{"compound": "NaPbBrF2", "space_group": "P4mm, no. 99", "method": "r2SCAN shifted to the HSE06 gap+SOC", "onset of direct absorption at 1 per μm [eV]": 4.44, "calculated onset above band gap [eV]": 0.47, "onset of direct absorption at 10 per μm [eV]": 4.76, "direct absorption at 589 nm [per μm]": 0.00, "efficiency of an ideal solar cell 0.5 μm thick by direct absorption [%]": 0.0}
{"compound": "ScCuSi", "space_group": "P-62m, no. 189", "method": "r2SCAN", "field gradient Vzz (Sc) [×10²¹ V/m²]": 1.96, "field gradient's asymmetry (Sc)": 0.89, "quadrupole coupling size (Sc) [MHz]": 10.4, "highest NQR line (Sc) [MHz]": 2.05, "field gradient Vzz (Cu) [×10²¹ V/m²]": -0.43, "field gradient's asymmetry (Cu)": 0.16}
{"compound": "Ca2MgCu6", "space_group": "P-3m1", "method": "r2SCAN", "remark": "metallic, and in good metals electrons carry most of the heat", "bulk over shear modulus": 6.15, "longitudinal sound speed [km/s]": 3.90, "transverse sound speed [km/s]": 1.42, "mean sound speed [km/s]": 1.62, "Debye temperature [K]": 187, "minimum lattice thermal conductivity [W/(m K)]": 0.56}
{"compound": "PuZrB4", "space_group": "P6/mmm, no. 191", "method": "r2SCAN", "magnetic moment [μB per atom]": 0.00}
{"compound": "C3H7Br2NO2Pb", "space_group": "P21/c, no. 14", "method": "r2SCAN+rVV10", "electrons per atom (filled shells, Br 4p)": 5.5, "band centre from the valence band top (filled shells, Br 4p) [eV]": -1.68}
{"compound": "CaLaY2As4", "space_group": "P2/m, no. 10", "method": "r2SCAN+rVV10", "field gradient Vzz (Ca) [×10²¹ V/m²]": 0.09, "field gradient's asymmetry (Ca)": 0.20, "quadrupole coupling size (Ca) [MHz]": 0.086, "highest NQR line (Ca) [MHz]": 0.018, "field gradient Vzz (La) [×10²¹ V/m²]": 1.19, "field gradient's asymmetry (La)": 0.77}
{"compound": "RbK2CeF8", "space_group": "I-4m2", "method": "r2SCAN", "magnetisation [T]": 0.053, "spin polarisation at Fermi level [%]": -100}
{"compound": "NiIr3", "space_group": "I4/mmm", "method": "r2SCAN", "bulk modulus [GPa]": 329}